When the gas-phase protolysis MgCp2 + HCOOH → Mg(HCOO)Cp + CpH is calculated with CCSD(T)//ωB97X-D3(BJ), the reaction enthalpy ΔH_r (298 K) is -57.0 kJ/mol.